Calculated properties

| crystal | space group | case | functional | remark | result | lab value |
|---|---|---|---|---|---|---|
| SnCSi | Imm2 | -1.2% biaxial strain parallel to (001) | r2SCAN | - | lowest Γ-point phonon frequency excluding acoustic modes (imaginary reported as negative) 89.84 cm^-1 | - |
| Ba2InPO6 | Fm-3m | at the lattice parameters of Ba2InSbO6 | HSE06 | - | calculated Eg (direct) 0.587 eV | - |
| bismuthinite (Bi2S3) | - | - | sX-LDA | - | calculated Eg (direct) 1.700 eV | Bi2S3 (Pnma): smallest direct gap = 1.7 eV (electrodeposited film) |
| LaPd2Al | Pmmn | - | PBEsol | - | G_VRH 18.68 GPa; E_VRH 52.28 GPa; Voigt-Reuss-Hill Poisson ratio ν_VRH 0.399; isotropic aggregate VP 3.803 km/s; vt (polycrystal) 1.557 km/s; Debye temperature from elastic constants 192.0 K | - |
| PbAsO2I | Cmcm | - | PBEsol | - | average high-frequency dielectric constant 6.957; static refractive index n(0) averaged over directions 2.638 | - |
| HgSbP | Cm | +1.6% uniaxial strain along [010], other dimensions held | r2SCAN+D3(BJ) | without LO-TO splitting | maximum zone-center phonon frequency (no LO-TO splitting) 350 cm^-1 | - |
| NbRh3Al2 | P4/mmm | - | HSE06 | - | average volume per atom 14 Å³/atom | - |
| SrCd2Bi2 | P-3m1 | - | HSE06 | without LO-TO splitting | maximum zone-center phonon frequency (no LO-TO splitting) 121 cm^-1 | - |
| TiTa4Mo | C2/m | uniaxially strained by +0.75% along [100] | r2SCAN | - | average volume per atom 17 Å³/atom | - |
| B2NP | Pmn2_1 | - | r2SCAN-L | - | hole effective mass (harmonic mean over directions) 0.371 mₑ | - |
| In4N3Sb | Pm | - | GFN1-xTB (tight binding) | doubtful: it relaxed to a cell whose proportions differ from the given one's by over 8% | average volume per atom 19 Å³/atom | - |
| HfPdZnSi2 | I-4m2 | - | LAK | - | average volume per atom 16 Å³/atom | - |
| InAl3As2Sb2 | R3m | - | PET-OMAD-S (machine-learned potential) | - | G_VRH 28.29 GPa; E_VRH 72.22 GPa; elastic modulus C11 96.26 GPa; elastic modulus C12 34.27 GPa; elastic modulus C13 29.29 GPa; elastic modulus C33 105.9 GPa | - |
| pyrite-type PtSb2 | Pa-3 | -2.25% biaxial strain in the (001) plane | LAK | - | DOS near EF (about ±0.4 eV) 0.104 states/eV per atom | - |
| MnCuZn6 | P4/mmm | -2% biaxial strain parallel to (001) | r2SCAN | - | average volume per atom 14 Å³/atom | - |
| CaAuLi | Imm2 | - | OFR2 | - | DOS near EF (about ±0.2 eV) 0.475 states/eV per atom | - |
| InSn2 | C2/m | - | PET-OMat-S (machine-learned potential) | - | average volume per atom 28 Å³/atom | - |
| TaIrSi | F-43m | - | HSE06 | - | calculated band-gap energy 1.5 eV | - |
| zinc-blende HgTe | - | uniaxially strained by +1% along [111] | rev-vdW-DF2 | - | energy relative to the unstrained structure 0.477 meV/atom; tension-positive uniaxial stress 0.423 GPa | - |
| BaSb2Al2O7 | R32 | uniaxially strained by -2.4% along [11-20] | TPSSh | - | calculated band-gap energy 4.1 eV | - |
| InAlPSb | R3m | - | PBEsol | - | lowest Γ-point phonon frequency excluding acoustic modes (imaginary reported as negative) 49.41 cm^-1 | - |
| AgSn2 | P6_3/mmc | at the lattice parameters of AgIn2 | PBEsol | - | c-axis resistivity scaling figure of merit (ρ0λ) 9.702 10⁻¹⁶ Ω m² | - |
| WRu3AlGa | I4/mmm | - | PBEsol | - | calculated band-gap energy 0.0 eV | - |
| CsK3Au2As2 | Pm | - | r2SCAN+D3(BJ)-ATM | doubtful | average high-frequency dielectric constant 6.344; static refractive index n(0) averaged over directions 2.519 | - |